Task: estimate the r2SCAN meta-GGA result for 9R-BaRuO3 (space group R-3m) (+1% biaxial strain in the (0001) plane).
Answer: cell parameter a 5.811 angstrom, lattice constant c 21.45 angstrom, ρ$_{calc}$ 6.823 g/cm3, mean nearest-neighbor separation 2.178 angstrom, minimum distance from Ru to its nearest neighbors 1.981 angstrom and distance from ruthenium to the furthest atom in its first coordination sphere 2.007 angstrom
In experiments on unstrained BaRuO3 (9R, R-3m), a = 5.75, c = 21.6 Å (ceramic).